Calculated properties

## bare W(110), reaction [C2H3O2]* + Mo(cht)(CO)3 → [C2H3O2]Mo(cht)(CO)2* + CO (Mo(cht)(CO)3 = tricarbonyl(cycloheptatriene)molybdenum) at a full inhibitor layer of acetic acid (bound by AcOH → C2H3O2* + ½ H2; 7.4 per nm²), 1.48 nm² cell, gas at 10 Pa
transition-state theory on r²SCAN+rVV10 results
remark: not checked against measurements; an unconfirmed saddle; with estimated vibrations
Arrhenius parameter Ea for the rate constant from the adsorbed state at 250 °C: 1.55 eV
log10 of the prefactor of the reaction from the adsorbed state in s⁻¹ at 250 °C: 9.4
base-10 logarithm of the unimolecular rate constant from the adsorbed state in s⁻¹ at 250 °C: -5.5
base-10 logarithm of the reverse rate coefficient in s⁻¹ at 250 °C: 9.9
log10 of the probability of reaction per gas-surface collision at 250 °C: -18.1

## a-SiO2 with a surface OH coverage of 4.1 per nm², reaction [C2H3O2]* + WF6 → F* + [C2H3O2]WF5 at a full inhibitor layer of acetic acid (bound by AcOH + OH* → C2H3O2* + H2O; 3.4 per nm²), lateral cell area 1.45 nm², under 10 Pa of gas
transition-state theory on ωB97M-V//r²SCAN+rVV10 results
remark: not checked against measurements; an unconfirmed saddle; one patch of a glass that a learned potential made; the slab has a lower form; with estimated vibrations
Arrhenius parameter Ea for the rate constant from the adsorbed state at 400 °C: 1.24 eV
base-10 logarithm of the unimolecular rate constant from the adsorbed state in s⁻¹ at 400 °C: 1.4
base-10 logarithm of the reverse rate coefficient in s⁻¹ at 400 °C: -1.5
log10 of the probability of reaction per gas-surface collision at 400 °C: -12.0

## bare Ru(0001), reaction CoCp(CO)2 → Co(C5H5)(CO)* + CO* (CoCp(CO)2 = dicarbonyl(cyclopentadienyl)cobalt) at a full inhibitor layer of bis(dimethylamino)dimethylsilane (bound by SiMe2(NMe2)2 → SiC6H17N2* + ½ H2; 1.9 per nm²), less one molecule per cell,, 1.57 nm² cell, gas at 10 Pa
transition-state theory on r²SCAN+rVV10 results
remark: not checked against measurements; from a constrained structure, not a true saddle; with estimated vibrations
Arrhenius parameter Ea for the rate constant from the adsorbed state at 250 °C: 0.17 eV
log10 of the prefactor of the reaction from the adsorbed state in s⁻¹ at 250 °C: 13.1
base-10 logarithm of the unimolecular rate constant from the adsorbed state in s⁻¹ at 250 °C: 11.4
base-10 logarithm of the reverse rate coefficient in s⁻¹ at 250 °C: 7.9
log10 of the forward rate per site in s⁻¹ at 250 °C, ignoring the reverse reaction: 4.2

## amorphous Si3N4 with surface densities of 4.3 NH2 and 4.3 NH per nm², reaction [CO2]H* + RuO4 → [CO2]ORuO2(OH)* at a full inhibitor layer of HCOOH (bound by HCOOH + NH2* → CHO2* + NH3; 4.3 per nm²), lateral cell area 1.16 nm², under 10 Pa of gas
transition-state theory on optB88-vdW//r²SCAN+rVV10 results
remark: not checked against measurements; its edge-sharing tetrahedra may be unusually reactive; one patch of a glass that a learned potential made; the slab has a lower form; with estimated vibrations
Arrhenius parameter Ea for the rate constant from the adsorbed state at 250 °C: 0.69 eV
base-10 logarithm of the unimolecular rate constant from the adsorbed state in s⁻¹ at 250 °C: 4.4
base-10 logarithm of the reverse rate coefficient in s⁻¹ at 250 °C: -7.3
log10 of the probability of reaction per gas-surface collision at 250 °C: -6.3

## a-HfO2 with a surface OH coverage of 6.7 per nm², reaction O-H* + HfCp2Me2 → O-Hf(C5H5)2Me* + CH4 (HfCp2Me2 = bis(cyclopentadienyl)dimethylhafnium) at a full inhibitor layer of bis(dimethylamino)dimethylsilane (bound by SiMe2(NMe2)2 + H* → SiC4H12N* + C2H7N; 1.7 per nm²), less one molecule per cell,, lateral cell area 1.19 nm², under 10 Pa of gas
transition-state theory on rev-vdW-DF2//r²SCAN+rVV10 results
remark: not checked against measurements; one patch of a glass that a learned potential made; with estimated vibrations
Arrhenius parameter Ea for the rate constant from the adsorbed state at 250 °C: 1.02 eV
base-10 logarithm of the unimolecular rate constant from the adsorbed state in s⁻¹ at 250 °C: 1.0
base-10 logarithm of the reverse rate coefficient in s⁻¹ at 250 °C: -11.2
Ea for desorption of the gaseous product (Arrhenius, 250 °C): 0.10 eV
log10 of the desorption rate constant of the gaseous product in s⁻¹ at 250 °C: 12.0
log10 of the probability of reaction per gas-surface collision at 250 °C: -8.2

## TiN(111) + 1 ML O (next-layer N sites) + 1/3 ML H (on O), reaction O-H* + Ta(NMe2)5 → O-Ta(NMe2)4* + HNMe2 (Ta(NMe2)5 = pentakis(dimethylamido)tantalum), lateral cell area 0.93 nm², under 10 Pa of gas
transition-state theory on r²SCAN+rVV10 results
remark: this method missed its lab check on sticking probabilities; from a constrained structure, not a true saddle; with estimated vibrations
Arrhenius parameter Ea for the rate constant from the adsorbed state at 250 °C: 1.45 eV
log10 of the prefactor of the reaction from the adsorbed state in s⁻¹ at 250 °C: 9.3
base-10 logarithm of the unimolecular rate constant from the adsorbed state in s⁻¹ at 250 °C: -4.7
log10 of the probability of reaction per gas-surface collision at 250 °C: -14.1

## a-Al2O3 with a surface OH coverage of 7.2 per nm², reaction [C2H3O2]* + Mo(CO)6 → [C2H3O2]Mo(CO)5* + CO at a full inhibitor layer of acetic acid (bound by AcOH + OH* → C2H3O2* + H2O; 5.4 per nm²), less one molecule per cell,, lateral cell area 1.11 nm², under 10 Pa of gas
transition-state theory on HSE06-D3(BJ)//r²SCAN+rVV10 results
remark: not checked against measurements; one patch of a glass that a learned potential made; the reference layer relaxed to a lower form; the slab has a lower form; with estimated vibrations
Arrhenius parameter Ea for the rate constant from the adsorbed state at 250 °C: 1.30 eV
base-10 logarithm of the unimolecular rate constant from the adsorbed state in s⁻¹ at 250 °C: -0.3
base-10 logarithm of the reverse rate coefficient in s⁻¹ at 250 °C: 8.0
log10 of the probability of reaction per gas-surface collision at 250 °C: -10.6

## bare Mo(110), reaction Mo(NtBu)2(NMe2)2 → Mo(NtBu)2(NMe2)* + NMe2* (Mo(NtBu)2(NMe2)2 = bis(tert-butylimido)bis(dimethylamido)molybdenum) at a full inhibitor layer of butanethiol (bound by BuSH → C4H9S* + ½ H2; 5.9 per nm²), 1.54 nm² cell, gas at 10 Pa
transition-state theory on optB88-vdW//r²SCAN+rVV10 results
remark: not checked against measurements; a surface atom is drawn up, over an unknown barrier; from a constrained structure, not a true saddle; its electronic state is in doubt; the top may be a constrained point on the way into the layer; with estimated vibrations
Arrhenius parameter Ea for the rate constant from the adsorbed state at 250 °C: 7.64 eV
base-10 logarithm of the unimolecular rate constant from the adsorbed state in s⁻¹ at 250 °C: -64.1
log10 of the probability of reaction per gas-surface collision at 250 °C: -76.2

## clean Cu(111), reaction Hf(NEtMe)4 → C12H31HfN4* + H* (by C-H scission; Hf(NEtMe)4 = tetrakis(ethylmethylamido)hafnium) at a full inhibitor layer of 3-hexyne (bound by hexyne → C6H9* + ½ H2; 2.7 per nm²), less one molecule per cell,, lateral cell area 1.48 nm², under 10 Pa of gas
transition-state theory on r²SCAN+rVV10 results
remark: not checked against measurements; the inhibitors move aside, over an unknown barrier; with estimated vibrations
Arrhenius parameter Ea for the rate constant from the adsorbed state at 250 °C: 1.06 eV
log10 of the prefactor of the reaction from the adsorbed state in s⁻¹ at 250 °C: 12.4
base-10 logarithm of the unimolecular rate constant from the adsorbed state in s⁻¹ at 250 °C: 2.2
log10 of the probability of reaction per gas-surface collision at 250 °C: -9.0